Crystal  Space group  Method  R at λ = 450 nm [%]  R at λ = 550 nm [%]  R at λ = 633 nm [%]  R at λ = 650 nm [%]
SnAl₂Au₄  R3̄m  r²SCAN  78  80  78  78
Zn₅Au₆Mg  Immm  r²SCAN  77  70  70  71
Bi₃InPd₁₂  P4/mmm  r²SCAN  65  66  66  66
Ti2VFe3  P4/mmm  r²SCAN  48  48  52  53
Ga₃Ag₃Mg₂  Pmmm  r²SCAN  76  74  72  73
Nb2RhZn  P4/mmm  r²SCAN  54  63  70  71
RhNb  Pmma  r²SCAN  54  58  59  59
In₃AgHf₂  P4/mmm  r²SCAN  54  54  56  56